Simulation summary

Within rVV10, Hf2TiS2Se4 (P3m1) (-1.5% isotropic strain within the (0001) plane) is found to have an electronic DOS in a window of about ±0.2 eV centered on the Fermi energy of 0.161 states/eV per atom, a strain-induced change in total energy of 4.617 meV per atom and a ⟨σ∥⟩ (tension positive) of -2.113 GPa.
Rh2CuGe (P4/mmm) was studied in MS-B86bl, where its electronic DOS in a window of about ±0.2 eV centered on the Fermi energy equals 0.658 states/eV per atom and its mean carrier speed at the Fermi energy equals 2.833 10⁵ m/s.